Simulation summary

CaNiSn (space group P4/nmm, #129)
functional: HSE06
remark: without LO-TO splitting
highest phonon wavenumber at q = 0 (without LO–TO splitting): 199 1/cm

Co2Al2Si (space group P-3m1), -2% uniaxial strain along [0001]
functional: MACE-MPA-0 (machine-learned potential)
remark: without LO-TO splitting
highest phonon wavenumber at q = 0 (without LO–TO splitting): 374 1/cm

ZrRuSi (space group Pnma, #62)
functional: PBEsol
remark: without LO-TO splitting
highest phonon wavenumber at q = 0 (without LO–TO splitting): 400 1/cm

Pt6AuSb (space group Fm-3m, #225)
functional: r2SCAN
remark: without LO-TO splitting
highest phonon wavenumber at q = 0 (without LO–TO splitting): 177 1/cm

ordered Hf0.5Zr0.5Li (space group P4mm, #99), on the lattice of HfZrAg2
functional: r2SCAN
remark: without LO-TO splitting
highest phonon wavenumber at q = 0 (without LO–TO splitting): 412 1/cm

BiTeSe (space group C2/m, #12)
functional: PBEsol
remark: without LO-TO splitting
highest phonon wavenumber at q = 0 (without LO–TO splitting): 174 1/cm

BaRh2Zn3 (space group P6/mmm, #191)
functional: HSE06
remark: without LO-TO splitting
highest phonon wavenumber at q = 0 (without LO–TO splitting): 223 1/cm

In3GaAs3Sb (space group Pmm2, #25)
functional: BEEF-vdW
remark: without LO-TO splitting
highest phonon wavenumber at q = 0 (without LO–TO splitting): 220 1/cm

In4B2As3Sb3 (space group P3m1, #156)
functional: r2SCAN
remark: without LO-TO splitting
highest phonon wavenumber at q = 0 (without LO–TO splitting): 618 1/cm

TiZr2S2Se4 (space group C2/m, #12), +0.75% biaxial strain in the (010) plane
functional: GFN1-xTB (tight binding)
remark: doubtful: it relaxed to a cell whose proportions differ from the given one's by over 8%; without LO-TO splitting
highest phonon wavenumber at q = 0 (without LO–TO splitting): 290 1/cm

Sn2PtS3Se3 (space group Cm, #8), at 3 GPa
functional: rVV10
remark: without LO-TO splitting
highest phonon wavenumber at q = 0 (without LO–TO splitting): 308 1/cm

ε-dititanium nitride (space group P42/mnm, #136), +1.5% uniaxial strain along [110]
functional: PET-OMat-S (machine-learned potential)
remark: without LO-TO splitting
highest phonon wavenumber at q = 0 (without LO–TO splitting): 620 1/cm

alpha-iron disilicide, +1% uniaxial strain along [001]
functional: HSE06
remark: without LO-TO splitting
highest phonon wavenumber at q = 0 (without LO–TO splitting): 562 1/cm

ordered AlP0.2Sb0.8 (space group I-4, #82), +2.4% biaxial strain in the (001) plane
functional: PBEsol
remark: without LO-TO splitting
highest phonon wavenumber at q = 0 (without LO–TO splitting): 377 1/cm

YbNi4Zn (space group F-43m, #216), on the lattice of YbNi4Au
functional: MACE-MPA-0 (machine-learned potential)
remark: without LO-TO splitting
highest phonon wavenumber at q = 0 (without LO–TO splitting): 287 1/cm

L12 CrPt3
functional: r2SCAN
remark: without LO-TO splitting
highest phonon wavenumber at q = 0 (without LO–TO splitting): 211 1/cm

SrAg2GaSn (space group Imm2)
functional: PET-OMAD-S (machine-learned potential)
remark: without LO-TO splitting
highest phonon wavenumber at q = 0 (without LO–TO splitting): 199 1/cm

AgHSe (space group Aem2)
functional: HSE06+D3(BJ)
remark: doubtful: it relaxed to a cell whose proportions differ from the given one's by over 8%; without LO-TO splitting
highest phonon wavenumber at q = 0 (without LO–TO splitting): 2365 1/cm

InBiSe (space group P21/m, #11)
functional: LDA
remark: without LO-TO splitting
highest phonon wavenumber at q = 0 (without LO–TO splitting): 208 1/cm

TiAlSi (space group P-62m, #189)
functional: PET-OMAD-S (machine-learned potential)
remark: without LO-TO splitting
highest phonon wavenumber at q = 0 (without LO–TO splitting): 447 1/cm

Pb7Si (space group R3m, #160)
functional: r2SCAN
remark: without LO-TO splitting
highest phonon wavenumber at q = 0 (without LO–TO splitting): 264 1/cm

YInSe2 (space group R3m, #160)
functional: rVV10
remark: without LO-TO splitting
highest phonon wavenumber at q = 0 (without LO–TO splitting): 189 1/cm

TiMnRhGe (space group F-43m, #216)
functional: PBEsol
remark: without LO-TO splitting
highest phonon wavenumber at q = 0 (without LO–TO splitting): 261 1/cm

HgCd4Se5 (space group I-4)
functional: HSE06
remark: without LO-TO splitting
highest phonon wavenumber at q = 0 (without LO–TO splitting): 186 1/cm

LaAgPt2Al2 (space group Cccm, #66)
functional: r2SCAN
remark: without LO-TO splitting
highest phonon wavenumber at q = 0 (without LO–TO splitting): 366 1/cm

tungsten carbide (WC) (space group Cmcm, #63), on the lattice of WB
functional: PET-MAD-S 1.6 (machine-learned potential)
remark: without LO-TO splitting
highest phonon wavenumber at q = 0 (without LO–TO splitting): 619 1/cm

HfNb3Ti2N6 (space group P3m1, #156)
functional: PET-OMAD-S (machine-learned potential)
remark: without LO-TO splitting
highest phonon wavenumber at q = 0 (without LO–TO splitting): 676 1/cm

Sr2SnI6 (space group C2/m, #12), +3% biaxial strain in the (001) plane, other dimensions held
functional: PET-OMat-S+D3(BJ) (machine-learned potential)
remark: without LO-TO splitting
highest phonon wavenumber at q = 0 (without LO–TO splitting): 136 1/cm

PtRhAl2 (space group Fm-3m, #225)
functional: PBEsol
remark: without LO-TO splitting
highest phonon wavenumber at q = 0 (without LO–TO splitting): 318 1/cm

dicobalt silicide (Co2Si) (space group P-62m, #189)
functional: r2SCAN
remark: without LO-TO splitting
highest phonon wavenumber at q = 0 (without LO–TO splitting): 525 1/cm

CaIrP (space group P-6m2, #187)
functional: LDA
remark: without LO-TO splitting
highest phonon wavenumber at q = 0 (without LO–TO splitting): 393 1/cm

CrMo2Co6Zn3 (space group Cmmm, #65), on the lattice of CrMo2Ir6Zn3
functional: r2SCAN
remark: without LO-TO splitting
highest phonon wavenumber at q = 0 (without LO–TO splitting): 232 1/cm